Simulation summary

* Sn2Hf (I4/mcm, tetragonal): PBEsol volume 24 Å³/atom
* Mg4Zn3Ga (P4/mmm): HSE06 volume 18 Å³/atom
* ZnLi2GeTe2Se2 (P1, triclinic): r2SCAN (remark: doubtful) electron effective mass 0.70 m_e
* VMoNbC3 (Imm2): LDA computed band gap 0.0 eV
* Cs2NaLiZn2Se4 (C222): HSE06 computed smallest direct gap 2.677 eV
* InPt3C (Pm-3m, cubic): HSE06 volume 15 Å³/atom
* AgKO2 (Cmcm, orthorhombic): DD-r2SCANH computed band gap 3.6 eV
* IrSr2Ge (Amm2, orthorhombic): rev-vdW-DF2 density of states within about 0.2 eV of the Fermi level 0.615 states/eV per atom, mean Fermi velocity 3.551 10⁵ m/s